* Pt2CdZn, slab cut parallel to the (110) plane, approximately 8 Å thick, with Li on the outermost Cd sites: DFT-PBEsol mean distance to the nearest neighbour 2.600 Å, height between the outermost atoms 6.420 Å, distance from a replaced site to the nearest atom of the rest of the film 2.882 Å
* YSc2InN4(1 0 0) (space group I-4m2, tetragonal), 11.5 Å thick layer: DFT-PBEsol mean distance to the nearest neighbour 2.216 Å, distance between the film's outermost nuclei 9.396 Å, shortest distance between two atoms 2.159 Å
* MnFe2Co(0 1 0) (space group Imm2, orthorhombic), 6.0 Å thick layer: DFT-PBE mean distance to the nearest neighbour 2.419 Å, distance between the film's outermost nuclei 4.325 Å, shortest distance between two atoms 2.392 Å
* LiNbO3, (0001) film, about 9 Å thick, with K for the outermost Li: DFT (LDA) mean distance to the nearest neighbour 1.957 Å, height between the outermost atoms 9.515 Å, distance from a replaced site to the nearest atom of the rest of the film 2.426 Å
* PbGeCSi(11-20) (space group P3m1, trigonal), 7.6 Å thick layer: DFT-PBEsol mean distance to the nearest neighbour 2.067 Å, distance between the film's outermost nuclei 6.865 Å, shortest distance between two atoms 1.765 Å
* LiOsO3(11-20) (space group R-3c, rhombohedral), 5.1 Å thick layer: DFT-PBEsol mean distance to the nearest neighbour 1.867 Å, distance between the film's outermost nuclei 4.800 Å, shortest distance between two atoms 1.758 Å
* CuSe2 (space group Pnnm), (100) surface, 5.0 Å film: DFT-PBEsol mean distance to the nearest neighbour 2.361 Å, distance between the film's outermost nuclei 4.493 Å, shortest distance between two atoms 2.353 Å
* Na4TlCl4Br(11-20) (space group R-3m, rhombohedral), 6.1 Å thick layer: DFT-PBEsol mean distance to the nearest neighbour 2.805 Å, distance between the film's outermost nuclei 4.444 Å, shortest distance between two atoms 2.737 Å
* IrPtSi2(0 1 0) (space group P21/m, monoclinic), 5.4 Å thick layer: DFT-PBE mean distance to the nearest neighbour 2.366 Å, distance between the film's outermost nuclei 3.450 Å, shortest distance between two atoms 2.327 Å
* 1T-PtSe2 (space group P-3m1), sheet, 2 layers: PBE+D3(BJ) mean distance to the nearest neighbour 2.518 Å, height between the outermost atoms 7.607 Å, mean spacing of the layers 4.976 Å
* TiPdSi2(1 0 0) (space group P21/m, monoclinic), 9.7 Å thick layer: DFT-PBEsol mean distance to the nearest neighbour 2.434 Å, distance between the film's outermost nuclei 8.293 Å, shortest distance between two atoms 2.368 Å
* SiO2 (space group Pna21), (010) surface, 14.1 Å film: DFT-PBEsol mean distance to the nearest neighbour 1.602 Å, distance between the film's outermost nuclei 12.99 Å, shortest distance between two atoms 1.521 Å
* Mo3TlSe3(0001) (space group P63/m, hexagonal), 6.7 Å thick layer: DFT-PBEsol mean distance to the nearest neighbour 2.644 Å, distance between the film's outermost nuclei 4.513 Å, shortest distance between two atoms 2.458 Å
* orthorhombic BaF2(0 1 0) (space group Pnma, orthorhombic), 6.2 Å thick layer: DFT-PBE mean distance to the nearest neighbour 2.556 Å, distance between the film's outermost nuclei 5.039 Å, shortest distance between two atoms 2.518 Å
* chalcopyrite AgGaSe2 (space group I-42d), (110) surface, 4.2 Å film: DFT-PBEsol mean distance to the nearest neighbour 2.393 Å, distance between the film's outermost nuclei 3.252 Å, shortest distance between two atoms 2.346 Å
* Co3Ir(0001) (space group P63/mmc, hexagonal), 6.2 Å thick layer: DFT-PBE mean distance to the nearest neighbour 2.496 Å, distance between the film's outermost nuclei 4.068 Å, shortest distance between two atoms 2.484 Å
* IrO2(1 0 0) (space group P42/mnm, tetragonal), 6.7 Å thick layer: DFT-PBEsol mean distance to the nearest neighbour 1.947 Å, distance between the film's outermost nuclei 6.487 Å, shortest distance between two atoms 1.944 Å
* hafnon (HfSiO4), (1 1 0) face, 9.3 Å thick layer: DFT-PBEsol mean distance to the nearest neighbour 1.717 Å, distance between the film's outermost nuclei 8.860 Å, shortest distance between two atoms 1.623 Å
* orthorhombic PdSi(0 0 1), 12.4 Å thick layer: DFT-PBE mean distance to the nearest neighbour 2.448 Å, distance between the film's outermost nuclei 11.25 Å, shortest distance between two atoms 2.435 Å
* Al2NP(10-10) (space group R-3m, rhombohedral), 4.5 Å thick layer: DFT-PBEsol mean distance to the nearest neighbour 2.056 Å, distance between the film's outermost nuclei 5.084 Å, shortest distance between two atoms 1.815 Å
* Sb4SeTe5(0 1 0) (space group C2/m, monoclinic), 4.2 Å thick layer: DFT-PBE mean distance to the nearest neighbour 2.745 Å, distance between the film's outermost nuclei 4.410 Å, shortest distance between two atoms 2.647 Å
* NbWS3Se (space group C2/m, monoclinic), two-dimensional structure, 2-layer-thick film: PBE+D3(BJ) mean distance to the nearest neighbour 2.445 Å, height between the outermost atoms 9.369 Å, mean spacing of the layers 6.211 Å
* GaAl7(11-20) (space group R-3m, rhombohedral), 5.5 Å thick layer: DFT (LDA) mean distance to the nearest neighbour 2.751 Å, distance between the film's outermost nuclei 4.257 Å, shortest distance between two atoms 2.748 Å
* NiCuAl, slab cut parallel to the (110) plane, approximately 12 Å thick, with In on the outermost Al sites: DFT-PBEsol mean distance to the nearest neighbour 2.430 Å, height between the outermost atoms 11.31 Å, distance from a replaced site to the nearest atom of the rest of the film 2.543 Å
* rhombohedral GeTe(11-20), 10.4 Å thick layer: DFT-PBEsol mean distance to the nearest neighbour 2.722 Å, distance between the film's outermost nuclei 8.240 Å, shortest distance between two atoms 2.632 Å
* rock-salt PbS(0 0 1), 17.5 Å thick layer: DFT (LDA) mean distance to the nearest neighbour 2.765 Å, distance between the film's outermost nuclei 14.51 Å, shortest distance between two atoms 2.732 Å
* chalcopyrite ZnSnSb2(1 1 0), 6.6 Å thick layer: DFT (LDA) mean distance to the nearest neighbour 2.647 Å, distance between the film's outermost nuclei 4.921 Å, shortest distance between two atoms 2.590 Å
* HfZrC2(11-20) (space group R-3m, rhombohedral), 8.3 Å thick layer: DFT-PBE mean distance to the nearest neighbour 2.253 Å, distance between the film's outermost nuclei 6.486 Å, shortest distance between two atoms 2.184 Å
* YTaGa6(1 0 0) (space group I4mm, tetragonal), 10.0 Å thick layer: DFT-PBE mean distance to the nearest neighbour 2.786 Å, distance between the film's outermost nuclei 8.837 Å, shortest distance between two atoms 2.630 Å
* Ge2Bi2Se5 (space group P-3m1, trigonal), two-dimensional structure, 1-layer: r2SCAN+rVV10 mean distance to the nearest neighbour 2.825 Å, height between the outermost atoms 13.51 Å, lattice constant a 4.055 Å
* FeB-type TiSi (space group Pnma), (100) surface, 9.7 Å film: DFT-PBEsol mean distance to the nearest neighbour 2.442 Å, distance between the film's outermost nuclei 8.075 Å, shortest distance between two atoms 2.368 Å
* FeCo3(11-20) (space group P-6m2, hexagonal), 3.7 Å thick layer: DFT-PBEsol mean distance to the nearest neighbour 2.340 Å, distance between the film's outermost nuclei 2.435 Å, shortest distance between two atoms 2.294 Å